When F_O in low-density a-InGaZnO$_4$ (5.53 g/cm³) (on the oxygen site formerly bound to zinc at 1.82 Å, gallium at 1.90 Å and indium at 2.21 and 2.49 Å, Fermi energy at the conduction band edge, with respect to ½F$_2$ and ½O$_2$) is calculated with DD-PBE0 (remark: a learned potential made the glass; not checked against measurements; one site in one model; includes a lasting rearrangement of the glass), the E$_{form}$, charge state -1 is 0.31 eV.
We ran rev-vdW-DF2 + harmonic transition-state theory on N migration (inward) at Al$_3$Ta(110) (Al termination) (starting at the energetically preferred surface site and ending at the preferred site in the first 2.15 Å below the surface, 1.4 N atoms/nm²) (remark: not checked against measurements; a lower route may have been missed) and found that its log₁₀ rate constant (s⁻¹) at 200 °C is -5.5, its log₁₀ rate constant (s⁻¹) at 300 °C is -2.3 and its log₁₀ rate constant (s⁻¹) at 400 °C is 0.0.
When gaseous Pd(PF3)3 (name: tris(trifluorophosphine)palladium) is calculated with binary-encounter-Bethe (BEB) theory on Hartree-Fock orbitals with an ωB97M-V threshold (remark: not checked against measurements; Hartree-Fock's electronic state may differ from DFT's), the peak value of the total electron ionisation cross-section Q$_{ion}$ is 19.6 Å² and the electron energy at the ionization cross section maximum is 110 eV.
We ran r²SCAN on an O atom (of a hydroxyl; neighbours Ga at 1.97 Å (which has 4 O), Zn at 2.09 Å (4 O), In at 2.52 Å (4 O); H at 0.999 Å; 1.0 Å from the defect) at interstitial H (charge -1; as a hydroxyl; nearest metals Ga at 2.4 Å, Zn at 2.6 Å, In at 2.7 Å, In at 2.7 Å and Zn at 3.0 Å) in amorphous In-Ga-Zn oxide (In:Ga:Zn = 1:3:6) (remark: such values missed their lab check; a learned potential made the glass; metals trap two of the electrons, and in HSE06 such forms are almost never as stable as charge +1; the sign means little, as η is near 1) and found that its nuclear quadrupole coupling constant C_Q of ¹⁷O is 4.33 MHz and its EFG tensor asymmetry is 0.92.
When the N$_\text{O}$–Al$_\text{Si}$ complex in quartz (silica) [#154] (charge 0, spin 1, about C1 symmetry, nucleus: O with 2 Si at 1.59 to 1.63 Å, 2.72 Å from the atom with the most spin) is calculated with r²SCAN on HSE06 geometries (remark: in a test radical the isotropic part was over 25% off the all-electron value), the ¹⁷O isotropic hyperfine coupling constant is -3.02 MHz and the uniaxial hyperfine constant b of the oxygen-17 nucleus (A∥ = a + 2b) is -1.25 MHz.
We ran r²SCAN on interstitial Li in densified vitreous SiO$_2$ (q = +1, average of the lowest-energy sites of the cells) (remark: the glass is a bond-switching model) and found that its net Bader charge of Li is 0.91 e and its total magnetization is 0 μB.
When F in place of one Ti atom 4.0 Å below the Al-terminated Al3Ti(110) surface (F relaxes off the site) is calculated with rev-vdW-DF2 (remark: this method missed its lab check on pure metals), the substitution energy ΔE$_{sub}$ (F source: HF gas minus 0.5 H$_2$, Ti sink: solid Ti) is 1.53 eV.
We ran r²SCAN on HfRhGe [#62] (r²SCAN geometry, b < a < c setting) and found that its specific Sharvin conductance, (111) plane is 0.456 ×10¹⁵ S/m².
When Ni(EtCp)2 adsorbed on Si-terminated NiSi2(111) is calculated with r²SCAN+rVV10//rev-vdW-DF2 (remark: the same calculation in rev-vdW-DF2 missed its lab check on binding energies), the harmonic Gibbs free energy of adsorption at 10 Pa and 200 °C is 0.16 eV, the harmonic Gibbs free energy of adsorption at 10 Pa and 300 °C is 0.49 eV and the harmonic Gibbs free energy of adsorption at 10 Pa and 400 °C is 0.81 eV.
When a V$_\text{O}$ center in ordered Hf$_{0.5}$Zr$_{0.5}$O$_2$ [#7] (polar orthorhombic phase, Hf and Zr in alternate (001) planes, charge +1, spin 1/2, on the O site with 1 Hf and 2 Zr at a mean 2.11 Å, about C1 symmetry, nucleus: O with 2 Zr at 2.06 to 2.13 Å and 1 Hf at 2.15 Å, 2.13 Å from the atom with the most spin) is calculated with PBEsol on HSE06 geometries, the ¹⁷O isotropic hyperfine coupling constant is -7.05 MHz, the uniaxial hyperfine constant b of the oxygen-17 nucleus (A∥ = a + 2b) is -2.84 MHz, the ¹⁷O quadrupole coupling constant is 0.71 MHz and the site spin magnetisation (Voronoi-cell integration) is 0.044 electrons.
When a freestanding (111)-oriented film of cubic ZrO$_2$ (P$\bar{4}$3m, 5 cation layers thick) (at -1.5% biaxial strain, bare, held to its symmetry) is calculated with r²SCAN+rVV10 (remark: not checked against measurements; keeps its phase only while its symmetry is held), the ⟨q$_{Bader}$⟩ of cations in cation layer 1 (numbered from the surface that P points to) is 2.68 e, the ⟨q$_{Bader}$⟩ of cations in cation layer 2 (numbered from the surface that P points to) is 2.70 e, the ⟨q$_{Bader}$⟩ of cations in cation layer 3 (numbered from the surface that P points to) is 2.70 e, the ⟨q$_{Bader}$⟩ of cations in cation layer 4 (numbered from the surface that P points to) is 2.70 e and the ⟨q$_{Bader}$⟩ of cations in cation layer 5 (numbered from the surface that P points to) is 2.68 e.
When atomic H adsorbed on fluorinated bixbyite Y2O3(111), with 9.3 F per nm² (coverage of 0.52 nm⁻²) is calculated with rev-vdW-DF2//r²SCAN+rVV10 (remark: not checked against measurements; a self-trapped state could be lower; the gap nearly closes, so it's sensitive to the cell and method; one of several forms of this termination), the E$_{ads}$ (negative for stable adsorption) is -1.08 eV and the E(adsorbate/surface) − E(surface) − ½E(H$_2$) is 1.35 eV.
We ran optB88-vdW on rev-vdW-DF2 geometries on an ordered monolayer of the phosphonic acid C12H11O3P (R-PO(OH)2 → RPO3H* + ½ H2, R = biphenyl-4-yl) on clean molybdenum (110) surface (molecules packed at 4.77 per nm², 2 to a cell) (remark: not checked against measurements; noisy by about 0.05 eV) and found that its work function of the bare surface is 4.85 eV.
When an O atom (of a hydroxyl; neighbours Zn at 1.97 Å (which has 5 O), In at 2.10 Å (6 O); H at 1.011 Å; 1.01 Å from the defect) at interstitial H (charge +1; as a hydroxyl; nearest metals Zn at 2.3 Å, In at 2.5 Å, Zn at 2.7 Å, Zn at 2.7 Å and Zn at 2.8 Å) in amorphous ternary oxide containing indium and zinc in a mole ratio of 1 to 3 is calculated with LAK on r²SCAN geometries (remark: such values missed their lab check; a learned potential made the glass; includes a lasting rearrangement of the glass), the nuclear quadrupole coupling constant C_Q of ¹⁷O is -4.09 MHz and the EFG tensor asymmetry is 0.53.
We ran HSE06 on r²SCAN+rVV10 geometries on wurtzite AlN with Gd on 8.33% of the cation sites ((0001) film at -1% biaxial strain, one quasi-random Al44Gd4N48 cell, lowest unconstrained path found for polarization reversal in 48 formula units) (remark: 4f levels left out) and found that its calculated band-gap energy (at the transition state) is 4.44 eV.
We ran RPBE//rev-vdW-DF2 on Al–Cp bond cleavage in CpAl(CH$_3$CH(CH$_2$)CH$_3$)2* yielding Al(CH$_3$CH(CH$_2$)CH$_3$)2* and surface-bound Cp on the Al/Ir termination of IrAl(110) and found that its transition-state energy relative to the adsorbed reactant is 0.42 eV and its TS energy vs. gas-phase reactant is -0.34 eV.
We ran LAK on r²SCAN geometries on an O atom (neighbours Ga at 1.88 Å (which has 4 O), Ga at 1.89 Å (4 O), Zn at 2.06 Å (3 O), Zn at 2.31 Å (4 O); 3.66 Å from the defect) at an O vacancy holding one H (charge 0; as H on metal; the missing O was bonded to 1 Ga and 3 Zn; nearest metals Ga at 1.6 Å, Zn at 2.0 Å, Zn at 2.1 Å, Zn at 2.8 Å and Ga at 3.2 Å) in amorphous ternary oxide containing gallium and zinc in a mole ratio of 1 to 5 (remark: not checked against measurements; a learned potential made the glass; this form is never the stable one in HSE06) and found that its A$_{iso}$(¹⁷O) is -49.7 MHz, its principal value of A(¹⁷O) with the smallest magnitude is -43.2 MHz, its ¹⁷O hyperfine principal value (intermediate in magnitude) is -43.5 MHz and its ¹⁷O hyperfine tensor eigenvalue of greatest magnitude is -62.5 MHz.
When the aqueous cleavage of the Hf-O bond of Hf(OH)2F-OHf(OH)3 (a cluster model of HfO2) by H3PO4 (3 further explicit waters, etchant at 1 mol/L, a path on which the metal first binds the new group) is calculated with PBE0-D3(BJ)/SMD//B3LYP-D4 (remark: this method missed its lab check; includes the metal's uptake of water; the metal may hold too few waters; forms with a further bridge, which can be much lower, were left out), the Gibbs energy change ΔG for forming the prereaction complex from the separated reactants at 25 °C is -92.0 kJ mol⁻¹, the relative Gibbs energy of TS1 (Hf-O formation, 25 °C, separated reactants taken as zero) is -66.2 kJ mol⁻¹, the Gibbs free energy of the first intermediate (bond intact, new non-water ligand on the metal) relative to the separated reactants at 25 °C is -121.9 kJ mol⁻¹, the Gibbs free energy change at 25 °C from the separated reactants to the second intermediate, with the bond intact and a new non-water ligand on the metal center is -65.8 kJ mol⁻¹, the G$_{rel}$ of the 3rd TS (Hf-O bond-breaking step, T = 25 °C, zero at isolated reactants) is -55.1 kJ mol⁻¹ and the Gibbs free energy change from the separated reactants to the product complex at 25 °C is -80.5 kJ mol⁻¹.
We ran LAK + Boltzmann transport on fcc Rh(100) with 14.7 O atoms per nm², deposited at random and annealed (mean of 2 samples, 116 Å² surface cell) (remark: the same calculation in r2SCAN missed its lab check) and found that its non-specularity 1 − p of electron scattering (0 if specular) is 0.626 and its slope of film resistivity versus inverse thickness per surface, thick-film limit is 4.13 μΩ cm nm.
We ran ωB97M-V//ωB97X-D3(BJ) on the gas-phase ion-pair formation e⁻ + MoMeF5 → MoMeF4⁺ + F⁻ + e⁻ (remark: not checked against measurements; a ground state's spin is unsure) and found that its E$_{th}$ (thermochemical, 0 K) is 9.17 eV.
When the gas-phase reaction TeMe(nPr) → TeMe + nPr is calculated with ωB97M-V//PBE0-D3(BJ) (remark: spin-orbit coupling is treated only roughly), the reaction enthalpy for bond cleavage at 298 K is 209.3 kJ mol⁻¹, the ΔG$_{rxn}$ at 298 K and 1 bar is 158 kJ mol⁻¹, the ΔG$_{rxn}$ at 500 K and 1 bar is 123 kJ mol⁻¹ and the ΔG$_{rxn}$ at 700 K and 1 bar is 87 kJ mol⁻¹.
When the elementary step SiHOCH(CH$_2$N(CH$_3$)$_2$)(CH$_3$)* → SiH* + dmap* over Cu(111) (dmap: 1-dimethylamino-2-propoxide) is calculated with RPBE//rev-vdW-DF2 (remark: not checked against measurements), the reaction energy with each species adsorbed separately is 0.94 eV.
We ran rev-vdW-DF2 on atomic Cl adsorbed on Si-terminated C54-TiSi2(111) precovered with 7.3 Cl per nm² (1.36 nm² cell) (remark: this method missed its lab check on clean surfaces; the surface itself rearranges; an adsorbed state may be short-lived; the layer has a lower arrangement that the search missed; may include a further rebuilding of the surface) and found that its adsorption energy (negative values indicate binding) is -3.24 eV and its change in adsorption energy relative to the clean surface (positive = weaker binding) is 0.05 eV.
When an unsupported (101) nanosheet comprising 8 cationic layers of orthorhombic Pca21-HfO$_2$ (P ∥ c, 4 H$_2$O(ads) per face and 1 H⁺ transferred (+ face → − face) per 36 Å² cell) is calculated with r²SCAN+rVV10 (remark: not checked against measurements; some molecules are loosely bound and turn easily; sensitive to the arrangement of H; the k-mesh can miss a band edge), the E$_{vac}$ − E$_{CBM}$(bulk) at the positive polar face is 1.60 eV and the bulk-referenced electron affinity (negative polarization face) is 0.00 eV.
When P42/nmc Hf$_{0.5}$Zr$_{0.5}$O$_2$ containing 6.25 cation% Al, 6.25 cation% Ga and compensating vacancies on 3.12% of O sites (zero pressure, one Hf$_{14}$Zr$_{14}$Al$_2$Ga$_2$O$_{62}$ SQS) is calculated with HSE (remark: not checked against measurements; the tetragonal cell is distorted, and is tetragonal only on average), the calculated band-gap energy (counting any defect levels) is 5.56 eV.
We ran GGA-PBEsol on aluminum oxide (Al$_2$O$_3$) [#167] (corundum-type, under pure shear stress along [1$\bar{1}$00] on (0001)) and found that its Cauchy shear stress at 18.8% shear strain is 17.3 GPa, its Cauchy shear stress at 21% shear strain is 17.1 GPa and its Cauchy shear stress at 24.5% shear strain is 16.0 GPa.
We ran HSE06-D3//r²SCAN+rVV10 on benzotriazole adsorbed on Si(100)-(2×1), with one H on each dimer atom (adsorbed without dissociation, 0.85/nm²) (remark: not checked against measurements) and found that its E$_{ads}$ (negative for stable adsorption) is -0.51 eV.
We ran r²SCAN + T-matrix and Boltzmann transport on a B$_\text{i}$ center in diamond-cubic germanium (BTE-RTA, T = 300 K, q = +1, n$_{def}$ = 1e20 cm⁻³, carrier-phonon scattering not included) (remark: this method missed its lab check on dopants that give free carriers) and found that its frequency up to which the spectral thermal conductivity integrates to 50% of κ$_{lat}$ is 1.1 THz and its MFP below which phonons contribute 50% of the lattice thermal conductivity is 920 nm.
We ran r²SCAN on fcc Ir Σ7 (321)[$\bar{1}$11] symmetrical tilt boundary containing N (most stable interstitial site, solute coverage of 1 atom per 0.83 nm²) (remark: this method missed its lab check) and found that its E$_{seg}$ vs. interstitial solute in bulk Ir (E$_{seg}$ < 0: segregation favored) is -1.08 eV.
When rutile TiO2 with 1 Sn for Ti in 8 formula units ((110) film clamped to the lattice of MoO2, space group Cm) is calculated with r²SCAN+rVV10 (remark: not checked against measurements), the mean distance between titanium and its coordinating neighbours is 1.916 Å, the shortest nearest-neighbour bond length at Ti sites is 1.812 Å, the effective coordination number of Ti is 5.5, the maximum Ti displacement from the ideal position is 0.30 Å, the mean distance between tin and its coordinating neighbours is 2.030 Å and the shortest nearest-neighbour bond length at Sn sites is 2.000 Å.
We ran PBE0-D3(BJ)//ωB97X-D3(BJ) on gaseous TaEtCl2⁻ (doublet, anion of: dichloro(ethyl)tantalum) (remark: a ground state's spin is unsure) and found that its E$_{elec}$(S = 3/2) − E$_{elec}$(S = 1/2) is -0.13 eV.
We ran DD-RSH-CAM on vanadium at the Si position in 4H-silicon carbide (substitutional site 2a, coordination number 4 with C ligands, mean bond length at the site 1.88 Å) and found that its nearest-neighbor V-C distance (charge state +1) is 1.90 Å, its distance of the V atom from the lattice site, charge +1 is 0.03 Å, its nearest-neighbor V-C distance (charge state 0) is 1.95 Å, its distance of the V atom from the lattice site, charge 0 is 0.05 Å, its nearest-neighbor V-C distance (charge state -1) is 2.02 Å and its distance of the V atom from the lattice site, charge -1 is 0.05 Å.